Σ3 asymmetric [1-10] tilt GB with boundary planes (44-5) and (-2-27) in CsCl-type RuAl
functional: r2SCAN
remark: not checked against measurements
ideal work of separation: 4.58 J m-2

a-SiO2 with 4.1 surface OH sites per nm², etch step (*O)SiF3 + CF4(g) → *OCF3 + SiF4(g) (CF4 breaking the last Si-O back bond; once the site has reacted with 2 HF), four-coordinate Si site, Si-F = 1.56/1.57/1.57 Å and Si-O = 1.60 Å in the initial state, 1.60 Å bond dissociates, 1.45 nm² periodic cell
functional: HSE06-D3(BJ)//r²SCAN+rVV10 with a ωB97M-V cluster correction
remark: r2SCAN+rVV10 missed its lab check on barriers; one patch of a glass that a learned potential made; one site of one small amorphous model; the surface is metastable, as it has a lower form
activation energy from the adsorbed state: 2.88 eV
ΔE‡ measured from the separated reactants: 2.68 eV
backward activation energy Ea,b (adsorbed products as reference): 2.79 eV
overall energy barrier (largest increase from any state to a subsequent one, including desorption): 2.88 eV

monocation [Mo(OH)2(H2O)4]⁺ in water solution, octahedral coordination, spin quartet
functional: ωB97M-V/SMD//B3LYP-D4 with no outer waters
WBI(Mo–OH): 0.65
WBI_min(Mo–OH2): 0.26
largest Wiberg index between molybdenum and any aqua ligand: 0.32

Pd3Pb2Te2 (No. 59), DFT-r2SCAN optimised structure, a0 < c0 < b0
functional: r²SCAN with spin–orbit coupling
specific Sharvin conductance, (001) plane: 0.158 ×10¹⁵ S/m²
specific Sharvin conductance, (100) plane: 0.233 ×10¹⁵ S/m²
specific Sharvin conductance, (010) plane: 0.232 ×10¹⁵ S/m²
specific Sharvin conductance, (110) plane: 0.238 ×10¹⁵ S/m²
specific Sharvin conductance, (101) plane: 0.205 ×10¹⁵ S/m²
specific Sharvin conductance, (011) plane: 0.208 ×10¹⁵ S/m²

cation-codoped polar orthorhombic HfO2 containing La (12.5% of cation sites) and W (6.25% of cation sites), stress-free, one Hf26La4W2O64 SQS, monodomain, 1 = long axis, 3 = polarization direction with fluorite as the nonpolar reference
functional: PBEsol
remark: not checked against measurements
piezoelectric strain constant d33: -3.2 pm/V
piezoelectric strain constant d31: -6.4 pm/V
piezoelectric strain constant d32: -0.2 pm/V
piezoelectric strain constant d15: -3.9 pm/V
piezoelectric strain constant d24: 6.9 pm/V
d33,f piezo coefficient of a clamped thin film (c-axis direction): -5.13 pm/V

NH2/NH-terminated β-Si3N4(0001) (6.0 NH2 nm⁻², 6.0 NH nm⁻²), reaction N-Ta(NMe2)4* + NH3 → N-Ta(NH2)(NMe2)3* + HNMe2 (co-reactant's ligand exchange; following N-H* + Ta(NMe2)5 → N-Ta(NMe2)4* + HNMe2; the grafted Ta is bonded to one NH of the surface), periodic surface cell, 1.50 nm²
functional: r²SCAN+rVV10
ZPE shift of the forward reaction barrier, from the adsorbed state: -0.07 eV
change in the transition-state energy on including ZPE, versus separated reactants: -0.01 eV
change in zero-point energy on adsorption, before reaction: 0.07 eV
ZPE correction to the reaction energy, separated reactants → separated products: 0.05 eV

reduced-density amorphous InGaZnO4 (ρ = 5.53 g cm⁻³), O atom (bonded to 1 Ga and 3 Zn; 3.52 Å from the defect) at interstitial H (charge +1; as a hydroxyl; nearest metals Zn at 2.5 Å, Ga at 2.5 Å, Zn at 2.5 Å, Ga at 2.7 Å and Zn at 3.0 Å)
functional: r2SCAN
remark: such values missed their lab check; a learned potential made the glass
NQCC C_Q for ¹⁷O: -1.98 MHz
EFG asymmetry parameter η: 0.36

amorphous oxide of In and Ga in the atomic ratio 1:2, In atom (with a share of the trapped electrons; neighbours O at 2.11, 2.14, 2.14 and 2.60 Å; nearest metal In at 2.75 Å; 3.91 Å from the defect) at an O vacancy holding one H (charge -1; as H on metal; the missing O was bonded to 4 Ga; nearest metals Ga at 1.7 Å, Ga at 2.0 Å, Ga at 2.2 Å, Ga at 2.2 Å and Ga at 3.3 Å)
functional: r²SCAN ΔSCF
remark: not checked against measurements; a learned potential made the glass; it may ionize in a larger cell; metals trap two of the electrons, and in HSE06 such forms are almost never as stable as charge +1; without the cell's charged background, about 0.2 eV higher per unit of positive charge
In 3d XPS binding energy shift vs. the mean over In atoms in the defect-free film: -0.93 eV